- amorphous SiO2 with 4.1 OH per nm², O atom (in C6H15O3Si; bonded to C and Si; one of 2 alike) of the adsorbed product of the step O-H* + Si(OEt)4 → O-Si(OEt)3* + EtOH, coverage 0.69 per nm²: PBEsol ΔSCF on r2SCAN+rVV10 geometries (remark: not checked against measurements; one small patch, and a learned potential made the glass; the surface is metastable, as it has a lower form; the product may have lower forms) O 1s binding energy minus that of O attached to C and Si in gas-phase Si(OC2H5)4 0.14 eV